When Y replacing Ge in ordered GeSe0.75S0.25 in P-1, No. 2 (ordered alloy, Wyckoff position 2i with 1 S and 2 Se neighbors at an average distance of 2.53 Å) is calculated with r²SCAN+rVV10, the distance from the Y atom to its nearest neighbour, S (charge +1) is 2.77 Å and the displacement of the Y atom from the lattice site (charge +1) is 0.50 Å.